crystal	space group	system	functional	result	measured
NaSnSb	R-3m, rhombohedral	-	r²SCAN	density 4.56 g/cm³; energy above competing phases -19 meV/atom; cohesive energy 2.60 eV/atom	-
Be2NiFeO4	P-3m1, trigonal	-	r2SCAN+U	volume 8.9 Å³/atom	-
CdGaAlTe4	I-4, tetragonal	-	r²SCAN	formation energy -0.51 eV/atom	-
LaNiGa	Pnma, orthorhombic	-	r²SCAN	magnetic moment 0.00 μB/atom	-
EuMgMo2N4	P-3m1	-	r²SCAN	shear modulus 164 GPa; Young's modulus 402 GPa	-
TlFeF4	P4/mmm, tetragonal	-	r2SCAN+U	volume 16.1 Å³/atom	-
2H-CuScO2	P6_3/mmc, hexagonal	-	GGA-PBE	calculated band gap 2.36 eV	CuScO2 (phase not stated): band gap = 3.5 eV
MgSn2P2	R-3m, rhombohedral	-	rev-vdW-DF2	density 4.77 g/cm³; states at Fermi level 0.266 per eV per atom	-
TaOs3	P63/mmc	-	GGA-PBE	density 20.57 g/cm³; cohesive energy 8.45 eV/atom; states at Fermi level 1.30 per eV per atom	-
BaHgTl	P63/mmc	-	r²SCAN	density 9.01 g/cm³; energy above competing phases 25 meV/atom; cohesive energy 2.05 eV/atom; states at Fermi level 0.56 per eV per atom	-
Ba2MgF6	P6_3mc, hexagonal	-	HSE	calculated band gap 9.16 eV	-
NaMnH3	Pm-3m, cubic	double counting: fixed, kelvin: 600	PBEsol+DMFT at 600 K with a fixed double counting, paramagnetic	paramagnet's gap by DMFT 0.0 eV; paramagnet's largest lasting local moment along one axis by DMFT 3.5 μB; largest instantaneous local moment along one axis by DMFT 3.60 μB	-